DFT results

Task: estimate the ωB97M-V without VV10//ωB97X-D3(BJ) result for gaseous ScCl3(NMe3) (name: trichloro(trimethylamine)scandium).
Answer: dipole moment 6.22 D